CrF₄Na₂(010) slab [P2₁/c, No. 14], 9.4 Å thin film by DFT-HSE06 -> VBM depth below vacuum 4.4 eV
Ba₂Se₃(001) slab [P1̄, No. 2], 6.5 Å thin film by DFT-PBEsol -> calculated energy gap 1.7 eV
O₄WY [Cmmm, No. 65] by DFT-HSE06 -> density of states N(E) averaged over approximately EF ± 0.4 eV 0.323 states/eV per atom
PbF3, (001) film, about 9 Å thick by HISS -> VBM depth below vacuum 9.6 eV
Fe₃MnNi₃Pt(110) slab [P4mm, No. 99], 9.2 Å thin film by DFT-PBEsol -> net magnetic moment μ 1.8 μ_B/atom
TmMnO3 [Pnma], (001) surface, 5.2 Å film by SevenNet-l3i5 (machine-learned potential) -> E_surf 1.0 J m⁻²
HfZr3NbN5 [I4mm] by PET-OMAD-S (machine-learned potential) -> min. optical phonon freq. at Γ (imag. as negative) 91.16 cm⁻¹
Ge₃SSn₂Te₄ [Cm, No. 8] by DFT-r2SCAN -> harmonic mean of the directional hole effective masses 0.235 mₑ, median energy of optical transitions 2.141 eV